Calculated properties

the RPA on formation and cohesion (on r2SCAN's orbitals) run on Hf2Si [I4/mcm] finished: cohesive energy by the RPA = 6.42 eV per atom, formation energy by the RPA = -0.705 eV per atom [measured: formation enthalpy = -190 kJ/mol (298 K)]
the RPA on formation and cohesion (on r2SCAN's orbitals) run on CaF2 [Fm-3m] finished: cohesive energy by the RPA = 5.19 eV per atom, formation energy by the RPA = -4.19 eV per atom [measured: cohesive energy = 1548 kJ/mol (298 K, enthalpy of atomization at 25 C), formation enthalpy = -1220 kJ/mol (298 K)]
the RPA on formation and cohesion (on r2SCAN's orbitals) run on BaTl3 [P63/mmc] finished: cohesive energy by the RPA = 2.44 eV per atom, formation energy by the RPA = -0.325 eV per atom
the RPA on formation and cohesion (on r2SCAN's orbitals) run on RaSbO₂I [No. 63] finished: cohesive energy by the RPA = 4.08 eV per atom, formation energy by the RPA = -2.041 eV per atom
the RPA on formation and cohesion (on r2SCAN's orbitals) run on Li₃Al(BO₃)₂ [No. 2] finished: cohesive energy by the RPA = 5.52 eV per atom, formation energy by the RPA = -2.738 eV per atom
the RPA on formation and cohesion (on r2SCAN's orbitals) run on Pd₅TlSe [No. 123] finished: cohesive energy by the RPA = 3.49 eV per atom, formation energy by the RPA = -0.28 eV per atom
the RPA on formation and cohesion (on r2SCAN's orbitals) run on rock-salt MgSe [No. 225] finished: cohesive energy by the RPA = 3.40 eV per atom, formation energy by the RPA = -1.53 eV per atom [measured: formation enthalpy = -272.3 kJ/mol (rocksalt, 298 K); MgSe (phase not stated): cohesive energy = 662 kJ/mol (heats of formation)]